At the r2SCAN level, a (010)-oriented film of lutetium yttrium oxide (LuYO4) (about 7 Å thick, orientation given in the ordered crystal's axes, with lanthanum in place of the outermost lutetium) shows an electron affinity (EA) of 0.84 eV.
According to r2SCAN, the (100) surface of Ru2AlP (Cmcm) (4.6 Å film) has a density of electronic states g(E) within roughly 0.2 eV on either side of the Fermi level of 0.697 states/eV per atom.
At the r2SCAN+rVV10 level, Bi at the Se position in germanium diselenide (GeSe2) (I-42d, no. 122) (1 of 32 replaced) shows a ΔE_sub of 1.22 eV.
At the PBEsol level, a (110) slab of D03 Fe3Ge (film thickness 4.0 Å) shows a WF of 4.62 eV.